WS2/MoTeSe bilayer / r²SCAN+rVV10 with HSE06 band edges (remark: this method failed a lab check: barrier for holes) / ΔE_v (MoTeSe relative to WS2): 0.0837 eV
PtSTe/In2Se3-tet bilayer / r²SCAN+rVV10 with HSE06 band edges (remark: this method failed a lab check: barrier for holes) / ΔE_v (In2Se3-tet relative to PtSTe): -0.496 eV
Ca(OH)2 on GaS / r²SCAN+rVV10 with HSE06 band edges (remark: this method failed a lab check: barrier for holes) / ΔE_v (GaS relative to Ca(OH)2): -0.693 eV
LaOI/HgI2 bilayer / r²SCAN+rVV10 with HSE06 band edges (remark: this method failed a lab check: barrier for holes) / ΔE_v (HgI2 relative to LaOI): 0.514 eV